DFT results

Within PBEsol on r2SCAN geometries, the (111) ISF in InAs (indium monoarsenide) (space group F4̄3m) is found to have a step in an electron's potential energy across the fault (going towards the cation face) of 0.018 eV.
Within r2SCAN+rVV10, C₂H₄ adsorbed on chlorinated rutile TiO₂(110) with 2.6 terminal and 2.6 bridging Cl per nm² (intact molecule, surface coverage 0.87 nm^-2) is found to have a shortest bond from adsorbate C to surface Ti of 2.96 Å, a largest change in C-C bond length on adsorption of 0.007 Å and a largest change in C-H bond length on adsorption of 0.004 Å.
Within harmonic transition-state theory on RPBE//rev-vdW-DF2, the reaction RhCp(CO)2* → RhCp(CO)* + CO* on Rh(111) (remark: it probably has a faster way to split) is found to have a log10 of the forward rate constant in s⁻¹ (200 °C) of 12.4, a log10 of the forward rate constant in s⁻¹ (300 °C) of 12.5, a log10 of the forward rate constant in s⁻¹ (400 °C) of 12.5, a log10 of the backward rate constant in s⁻¹ (300 °C, per site at unit coverages) of 12.4 and a log10 of the reaction probability per collision from the gas (300 °C) of 0.0.
The reaction HCl(g) → HCl(surface, split or whole) on hydroxylated α-Al₂O₃(0001) (15.3 μ-OH nm⁻²) after adsorbing 0.7 HCl nm⁻² (1.37 nm² surface cell) was studied in HSE06//r2SCAN+rVV10 (remark: not checked against measurements), where its mean reaction energy (from zero up to this coverage) equals -0.82 eV.
Within r2SCAN meta-GGA, an O atom (bonded to 1 In and 2 Ga; 3.37 Å from the defect) at interstitial H (charge +1; as a hydroxyl; nearest metals Zn at 2.2 Å, Zn at 2.5 Å, In at 2.6 Å, In at 2.8 Å and In at 2.8 Å) in non-crystalline In–Ga–Zn oxide with [In]:[Ga]:[Zn] = 1:1:2 (remark: such values missed their lab check; a learned potential made the glass) is found to have a quadrupole coupling C_Q of ¹⁷O of -3.95 MHz and a field-gradient asymmetry η of 0.60.
HfOsSi (space group Ima2) (r2SCAN-optimized geometry with lattice parameters c < a < b) was studied in HSE06 + Boltzmann transport with a constant mean free path (remark: not checked against measurements), where its transverse orbital magnetoresistance Δρ/ρ (averaged over three axes, with field times mean free path at 100 T nm) equals 1.8 %, its transverse orbital magnetoresistance Δρ/ρ (averaged over three axes, with field times mean free path at 1000 T nm) equals 39 %, its longitudinal orbital magnetoresistance Δρ/ρ (averaged over three axes, with field times mean free path at 100 T nm) equals 0.46 % and its longitudinal orbital magnetoresistance Δρ/ρ (averaged over three axes, with field times mean free path at 1000 T nm) equals 10 %.
Within RPBE//r2SCAN+rVV10, the removal of one surface atom as H2O(g) on amorphous HfO2 with 6.7 OH per nm², after adsorbing 3.3 HCl per nm² (1.20 nm² cell) (remark: not checked against measurements; a rebuilt layer, which a real surface needn't reach; an upper bound; one patch of a glass that a learned potential made) is found to have a removal energy (at the easiest site found, with any ligands taken from the surface) of 0.17 eV.
Within r2SCAN meta-GGA, an In atom (bonded to 5 O; 2.44 Å from the defect) at an O vacancy holding one H (charge +1; as H on metal; the missing O was bonded to 2 In and 1 Ga; nearest metals Ga at 1.8 Å, In at 2.3 Å, In at 2.4 Å, Ga at 3.3 Å and In at 3.4 Å) in low-density amorphous InGaZnO₄ (5.24 g/cm³) (remark: not checked against measurements; a learned potential made the glass; without the cell's charged background, about 0.2 eV higher per unit of positive charge; with the core hole its sign may differ) is found to have an initial-state In 1s binding-energy shift (relative to its element's mean in the defect-free film) of 0.50 eV and an initial-state In 1s binding-energy shift (relative to the same atom without the defect) of 0.59 eV.
An O atom (bonded to 2 In, 1 Ga and 1 Zn at 1.92 to 2.53 Å) in amorphous In-Ga-Zn oxide (In:Ga:Zn = 4:1:1) (defect-free, quenched sample 4) was studied in r2SCAN meta-GGA (remark: such values missed their lab check; a learned potential made the glass), where its quadrupole coupling C_Q of ¹⁷O equals 2.94 MHz and its field-gradient asymmetry η equals 0.62.
Within RPBE ΔSCF on r2SCAN+rVV10 geometries, a C atom (in C14H17Ru; bonded to 2 H and 2 C; one of 2 alike) of the adsorbed product of the step Ru(EtCp)2 → C14H17Ru* + H* (Ru(EtCp)2 dissociates at a C-H bond of an ethyl's CH3) on bare Ru(0001) (coverage 0.99 per nm²) (remark: not checked against measurements; the product may have lower forms; the hole is probably overscreened in this small cell; a charge-transfer final state, so the main line may lie higher) is found to have a core-level C 1s binding-energy shift (relative to C bonded to 2 H and 2 C in gaseous Ru(EtCp)2, after adding the adsorbate-free surface's work function) of 0.68 eV.
An In atom (bonded to 6 O; 3.39 Å from the defect) at an O vacancy holding one H (charge +1; as H on metal; the missing O was bonded to 2 In, 1 Ga and 1 Zn; nearest metals In at 2.1 Å, Zn at 2.2 Å, In at 2.2 Å, Ga at 2.4 Å and In at 3.6 Å) in non-crystalline In–Ga–Zn oxide with [In]:[Ga]:[Zn] = 10:1:1 was studied in r2SCAN meta-GGA (remark: such values missed their lab check, which had only other elements; a learned potential made the glass; the sign means little, as η is near 1), where its quadrupole coupling C_Q of ¹¹⁵In equals -137 MHz and its field-gradient asymmetry η equals 0.94.
the reaction ScCp2Cl* + Al(CH3)2Cl* → ScCp2* + Al(CH3)2Cl2* on Al/Sc-terminated Al3Sc(111) was studied in harmonic transition-state theory on r2SCAN+rVV10//rev-vdW-DF2 (remark: the same calculation in rev-vdW-DF2 missed its lab check on barriers; the path may rise further; only an estimate, as no saddle converged; further bonds break past the saddle), where its log10 of the forward rate constant in s⁻¹ (200 °C, per site at unit coverages) equals 8.2, its log10 of the forward rate constant in s⁻¹ (300 °C, per site at unit coverages) equals 9.0, its log10 of the forward rate constant in s⁻¹ (400 °C, per site at unit coverages) equals 9.5 and its log10 of the backward rate constant in s⁻¹ (300 °C, per site at unit coverages) equals 12.3.
Within HISS, Feᵢ in α-quartz silicon(IV) oxide (M_tot = 3 μ_B at q = -1, M_tot = 2 μ_B at q = -2, metastable state at q = -2) (remark: this method missed its lab check) is found to have a transition level above valence band (-1/-2) of 8.14 eV and a transition level below conduction band (-1/-2) of 0.83 eV.
Ru-Al divacancy in RuAl (space group Pm-3m) was studied in r2SCAN meta-GGA (remark: this method missed its lab check on diffusion in compounds; its lowest form is 2 × Ru vacancy plus Ru on Al's site; a lower path may exist; uses lower magnetic states in which it wasn't relaxed), where its migration barrier equals 2.45 eV, its activation energy of diffusion, formation plus migration (stoichiometric crystal at 300 °C) equals 6.14 eV, its migration barrier counted from the lowest metastable state on its path equals 2.27 eV and its saddle-point energy relative to the unreconstructed defect equals 1.54 eV.
the VN/Al₀.₆₇Sc₀.₃₃N/VN stack in short circuit ((0001)-oriented wurtzite film, N-terminated (111) electrodes) (8-cation-layer monodomain film, minority cations ordered in zigzag chains, sharp interfaces, NaCl-type VN electrodes strained to the film lattice, layer index increasing in the direction of the polarization) was studied in r2SCAN+rVV10 (remark: not checked against measurements; an electrode reconstructed), where its density of states at the Fermi level in cation plane 1 equals 0.0062 per eV per cation, its density of states at the Fermi level in cation plane 2 equals 0.00099 per eV per cation, its density of states at the Fermi level in cation plane 3 equals 0.00010 per eV per cation, its density of states at the Fermi level in cation plane 4 equals 2.8e-05 per eV per cation, its density of states at the Fermi level in cation plane 5 equals 7.4e-05 per eV per cation and its density of states at the Fermi level in cation plane 6 equals 0.00019 per eV per cation.
Within r2SCAN+rVV10, the NbN/Ga₀.₆₇Sc₀.₃₃N/NbN stack in short circuit ((0001)-oriented wurtzite film, Nb-terminated (111) electrodes) (t_FE = 8 cation layers, ordered alloy (minority-cation zigzag chains), B1-NbN strained to match the FE, single domain, abrupt electrode/FE interfaces) (remark: not checked against measurements) is found to have a mean out-of-plane polar cation-anion offset in the bulk of 0.58 Å.
An O atom (bonded to 3 Ga; 2.83 Å from the defect) at interstitial H (charge +1; as a hydroxyl; nearest metals Ga at 2.4 Å, Zn at 2.5 Å, Ga at 2.7 Å, Ga at 2.8 Å and Zn at 2.8 Å) in amorphous Ga-Zn-O with Ga:Zn = 2:1 was studied in r2SCAN meta-GGA (remark: not checked against measurements; a learned potential made the glass; without the cell's charged background, about 0.2 eV higher per unit of positive charge; with the core hole its sign may differ), where its initial-state O 1s binding-energy shift (relative to its element's mean in the defect-free film) equals 0.42 eV and its initial-state O 1s binding-energy shift (relative to the same atom without the defect) equals 0.12 eV.
The etch step (*Si)SiF3 + HF(g) + HF(g) → *SiH + HF(g) + SiF4(g) (HF breaking the last Si-Si back bond, with a second HF as the proton's relay; once the site has reacted with 2 HF) on Si(100)-(2×1), with one H on each dimer atom (1.18 nm² cell) was studied in transition-state theory on ωB97M-V//r2SCAN+rVV10 (remark: r2SCAN+rVV10 missed its lab check on barriers), where its log10 of the rate constant of crossing the barrier in s⁻¹ (from the adsorbed state, 25 °C) equals -15.9, its log10 of the rate constant of crossing the barrier in s⁻¹ (from the adsorbed state, 250 °C) equals -4.0 and its log10 of the rate constant of crossing the barrier in s⁻¹ (from the adsorbed state, 600 °C) equals 2.4.
A Ga atom (neighbours O at 1.82, 1.82, 1.86 and 1.90 Å; nearest metal Zn at 2.93 Å; 6.77 Å from the defect) at an O vacancy holding one H (charge 0; as H on metal; the missing O was bonded to 2 In, 1 Ga and 1 Zn; nearest metals In at 1.9 Å, Zn at 2.0 Å, Ga at 2.6 Å, In at 2.6 Å and Zn at 3.0 Å) in non-crystalline In–Ga–Zn oxide with [In]:[Ga]:[Zn] = 1:3:6 was studied in LAK on r2SCAN geometries (remark: a learned potential made the glass; this form is never the stable one in HSE06), where its net s spin on the atom (in its PAW sphere) equals 0.002 electrons, its net p spin on the atom (in its PAW sphere) equals 0.002 electrons and its net d spin on the atom (in its PAW sphere) equals 0.000 electrons.
the gas-phase dissociative electron attachment e⁻ + POCl2 → POCl⁻ + Cl was studied in B2GP-PLYP-D3(BJ)//ωB97X-D3(BJ) (remark: not checked against measurements), where its thermochemical threshold energy at 0 K equals 0.25 eV.
Within GGA-PBEsol, polar orthorhombic (Pca21) HfO2 with Sc on 6.25% of the cation sites and compensating vacancies on 1.56% of the O sites ((111) film at +1% biaxial strain, one quasi-random Hf30Sc2O63 cell, single domain, axis 1 the long one and 3 along the polarization as counted from fluorite) (remark: not checked against measurements) is found to have an elastic constant C11 of 349 GPa, an elastic constant C22 of 378 GPa, an elastic constant C33 of 382 GPa, an elastic constant C23 of 123 GPa, an elastic constant C13 of 103 GPa and an elastic constant C12 of 133 GPa.
Within r2SCAN meta-GGA, the Hᵢ-V_Hf associate in HfZrO₄ (hafnium zirconate) (space group Pc) (polar orthorhombic phase, Hf and Zr in alternate (001) planes, charge -3, C1 symmetry, atom: the defect's H, with 1 O as neighbours) is found to have an on-site force constant (stiffest axis, with all other atoms held) of 48.1 eV/Å², an on-site force constant (middle axis, with all other atoms held) of 2.37 eV/Å², an on-site force constant (softest axis, with all other atoms held) of 0.75 eV/Å² and a harmonic zero-point energy with H less that with D of 85 meV.
Within r2SCAN+rVV10, single Al atom on freestanding pristine monolayer MoS₂ in the 1H phase (at the highest point of the minimum-energy path through the sheet) is found to have a deformation energy of the sheet of 4.68 eV.
The reaction Si-CH3 + HF → Si-F + CH4 of one molecule with one Si-CH3 bond in hydrogenated amorphous silicon carbonitride (SiCN:H) with 39% H (modelled as Si36N22C28H54) (at one 1.86 Å bond picked for a low transition state, with the attacked Si bonded to 2 N and 2 C, and the leaving C to 3 H and 1 Si at angles of 110°, 111° and 112° to the bond, with the molecule beside it, before it reacts) was studied in r2SCAN+rVV10 (remark: the glass is a bond-switching model), where its Bader charge of the attacked Si equals 2.98 e, its Bader charge of the leaving C equals -0.76 e, its Bader charge of the molecule's F equals -0.79 e and its Bader charge of the transferred H equals 0.72 e.